Simulation summary

We ran r2SCAN+SOC on the (111) surface of Ti3In (Pm-3m) (9.5 Å film) and found that its density of electronic states g(E) within roughly 0.2 eV on either side of the Fermi level is 1.401 states/eV per atom.